Calculated properties

r2SCAN+SOC gives Zr2PdAu3 (P4mm) a mean density of states in a window of roughly ±0.2 eV centred on EF of 0.356 states/eV per atom.

r2SCAN gives Sc2Co3Ga (R-3m) (-1% uniaxial strain along [1-100]) (remark: without LO-TO splitting) an ω_max(Γ) of 342 cm⁻¹.